Calculated properties

ωB97X-D3(BJ) predicts that gaseous AlH3(PH3)⁺ (doublet, cation of: trihydrido(phosphine)aluminium) has a vibrational zero-point energy of 1.228 eV, a min. harmonic vib. freq. of 84 cm⁻¹ and a highest harmonic frequency of 2560 cm⁻¹. ωB97M-V//ωB97X-D3(BJ) gives O⁺ fragment ion production via e⁻ + PO<sub>2</sub>(OH) → PO(OH) + O⁺ + 2e⁻ in the gas phase (remark: not checked against measurements) an E<sub>th</sub> (thermochemical, 0 K) of 18.64 eV. harmonic transition-state theory on RPBE//rev-vdW-DF2 gives the decomposition of surface-bound MoOF<sub>4</sub> to surface-bound MoOF<sub>3</sub> and fluorine adatom on Mo(110) (remark: it probably has a faster way to split) a lg(k<sub>fwd</sub>/s⁻¹) at 200 °C of 8.5, a lg(k<sub>fwd</sub>/s⁻¹) at 300 °C of 9.2, a lg(k<sub>fwd</sub>/s⁻¹) at 400 °C of 9.7, a lg(k<sub>rev</sub>/s⁻¹) at 300 °C, site-normalised, unit coverages of 1.7 and a log10 of the reactive sticking coefficient at 300 °C of 0.0. HSE06 ΔSCF gives a Si atom (bonded to 1 H at 1.60 Å and 3 Si at 2.32 to 2.34 Å; bonded to the added H; 6.3 Å into the Si0.75Ge0.25 from the interface) at interstitial H (charge +1; 7.8 Å into the Si0.75Ge0.25 from the interface) in a stack of SiO<sub>2</sub>/Si<sub>0.75</sub>Ge<sub>0.25</sub>(110) strained to Si (remark: atoms' shifts narrowly missed their lab check; one small model of the interface; the frozen core made Si's shifts 12% too large in test molecules) an E<sub>B</sub>(Si 2p, with defect) − E<sub>B</sub>(Si 2p, same atom without defect) of 1.10 eV.